Compound; Symmetry; Method; Remark; Phonon-limited electrical resistivity along a at 373 K [μΩ·cm]; ρph along the b axis at 373 K [μΩ·cm]; Electron-phonon resistivity at 373 K along [001] [μΩ·cm]; ρph,avg at 373 K (average over directions) [μΩ·cm]
Ca1 In4 Ni1; Cmcm, No. 63; PBEsol + Boltzmann transport; the same calculation in r2SCAN missed its lab check; 11.8; 24.9; 18.2; 16.7